Simulation summary

Formula	Space group	System	Functional	Remark	Highest zone-center phonon frequency [cm-1]
Ag2Se3Si	No. 14	-3.6% uniaxial deformation along [010]	DFT (PBEsol)	without LO-TO splitting	447
Au2MoPt2	No. 164	-	SevenNet-l3i5 (machine-learned potential)	without LO-TO splitting	191
AgLaLu4S8	No. 160	-	r2SCAN meta-GGA	without LO-TO splitting	344
Cu2GaInS4	No. 82	-0.75% uniaxial deformation along [110]	r2SCAN meta-GGA	without LO-TO splitting	343
CdSTe4Zn4	No. 82	-	Stillinger-Weber (force field)	without LO-TO splitting	408
Sc2AlN3	C2/m	+1.5% shear strain between [010] and [100]	PET-MAD-S 1.6 (machine-learned potential)	without LO-TO splitting	762
orthorhombic Cu2GeSe3	No. 44	-1% (001) biaxial strain	PET-MAD-S 1.6 (machine-learned potential)	without LO-TO splitting	267
InN3Sc2	No. 139	5 GPa	DFT (PBEsol)	without LO-TO splitting	588
Al2CoNi	No. 123	fixed CoNiZn2 cell	DFT (PBEsol)	without LO-TO splitting	391
Al4AsGaSb4	No. 160	+1.5% (0001) biaxial strain	r2SCAN meta-GGA	without LO-TO splitting	357
A15 SnV3	-	-0.5% (001) biaxial strain	CHGNet 0.3.0 (machine-learned potential)	without LO-TO splitting	216
Ba3La4O9	R3	-	r2SCAN meta-GGA	without LO-TO splitting	595